PBEsol+DMFT gives YCo2B2C [I4/mmm] a largest lasting magnetic moment of any d shell in the paramagnetic regime of 0.266 μ_B, a highest instantaneous on-site magnetic moment of the d electrons of 1.443 μ_B and a quasiparticle mass enhancement of 1.422.
HSE12s predicts that a (110)-oriented intermetallic PdAg4Zn5 surface [P4/mmm] (t_film = 8.8 Å) has a vacuum work function of 4.56 eV.